DFT results

Ge₂Mn₂SSe₂Te (#6) | r2SCAN meta-GGA (remark: not the ground state) | net spin moment: 1.2 μ_B/atom
zinc-blende GaN (F-43m) | DFT (PBE) | static relative permittivity: 11 [experiment: static permittivity 9.3 (zincblende)]
NaBaZrNbO6 (F-43m), on the lattice of NaSrZrNbO6 | DFT-LDA | calculated minimum vertical band gap: 2.403 eV
MgCd2O3 (P-3m1) | MACE-MPA-0 (machine-learned potential) | lowest optical phonon frequency at Γ (imaginary shown as negative): 88.63 cm⁻¹
PtCdSb3 (I4mm) | PBE+D3(BJ) | DOS near EF (about ±0.2 eV): 0.502 states/eV per atom
CuRbTe (#129) | PET-OMAD-S (machine-learned potential) | volume per atom: 28 Å3/atom
W2Mo2S7Te (P3m1) | PBE+D3(BJ) | volume per atom: 18 Å3/atom
LiIrAl2 (Fm-3m) | DFT (PBEsol) | heat of formation: -0.7 eV/atom
GeSi₅ (#44) | PET-OMat-S (machine-learned potential) | volume per atom: 21 Å3/atom
Ge₂PtRu₃Si₂ (#38) | r2SCAN+rVV10 (remark: doubtful: it includes the strain energy of another functional's geometry) | heat of formation: -0.3 eV/atom
1T-Se₂Sn (#164), uniaxially strained by +2% along [1-100] | PBE+D3(BJ) | total energy per atom referenced to zero strain: 2.722 meV atom⁻¹ | uniaxial normal stress (compression negative): 1.685 GPa
Laves phase Bi₂Rb | DFT-LDA | volume per atom: 35 Å3/atom
CrBr2 (C2/m) | rVV10 (remark: not the ground state) | largest single-site spin moment (m_max): 3.487 μB
C₃Si₃Sn₂ (#156) | SevenNet-l3i5 (machine-learned potential) (remark: doubtful: it relaxed to a cell whose proportions differ from the given one's by over 8%; without LO-TO splitting) | maximum zone-center phonon frequency (no LO-TO splitting): 653 cm⁻¹
Al₃O₈ScZn₂ (#8) | DFT (PBEsol) | calculated bandgap: 2.5 eV
O₆Pb₂RuTi (#87) | DFT (PBEsol) | net spin moment: 0.2 μ_B/atom